DFT results

Crystal	Symmetry	Case	Theory	Remark	Result	expt.
Ir₄Ta₄NaBa₃	No. 107	-	PET-MAD-S 1.6 (machine-learned potential)	-	GH 27.23 GPa; modulus of elasticity (Hill average) 69.15 GPa; C11 153.5 GPa; C12 60.45 GPa; C13 21.10 GPa; C33 42.85 GPa	-
WTiCu₆Se₈	No. 216	-	r²SCAN	-	average volume per atom 21.8 A^3/atom	-
CSe₂	No. 136	-	rVV10	-	C33 10.89 GPa; C44 3.20 GPa; Poisson's ratio νH in the Hill approximation 0.380	-
K3Rb3H4Cl2	C2	-	GGA-PBEsol	-	formation enthalpy -0.78 eV per atom	-
ordered Sr₀.₂₅Ba₀.₇₅TiO₃	No. 38	-	GGA-PBEsol	doubtful	directional harmonic mean hole mass ⟨1/mh*⟩⁻¹ 1.144 mₑ	-
Ni₅Co₄Fe₃	No. 25	-	PET-OMat-S (machine-learned potential)	-	average volume per atom 11.0 A^3/atom	-
PtPu	No. 221	-	LDA	doubtful: it includes the strain energy of another functional's geometry	formation enthalpy -0.67 eV per atom	-
CdS	No. 160	at 3 gigapascals	r²SCAN	-	calculated energy gap 1.71 eV	CdS (P63mc) at ambient pressure: band gap 2.4 eV (bulk)